First-principles data

gaseous BMe3(SMe2), name: (dimethyl sulfide)trimethylboron | ωB97X-D3(BJ) | B–C distance (center to ligand) 1.618 Å | distance between B and S 2.072 Å | smallest angle between two B–C bonds at the same B atom 114 ° | largest carbon–boron–carbon bond angle 115 ° | smallest angle subtended at boron by its carbon and sulfur neighbours 102 ° | largest angle subtended at B by C and S 108 °
B(CH$_{3}$)$_{3}$···N$_{2}$H$_{4}$ precursor complex on the gas-phase protolysis pathway to B(CH$_{3}$)$_{2}$(NHNH$_{2}$) + CH$_{4}$, spin singlet | ωB97X-D3(BJ) | B–C distance (bond broken in the reaction) 1.62 Å | Mayer bond order of the reaction's scissile B–C bond 1.18 | H–N distance (bond broken in the reaction) 1.02 Å | Mayer bond order of the reaction's scissile H–N bond 0.97 | boron–nitrogen distance for the bond that the reaction forms 1.67 Å | Mayer bond order for the boron–nitrogen bond established in the course of the reaction 0.76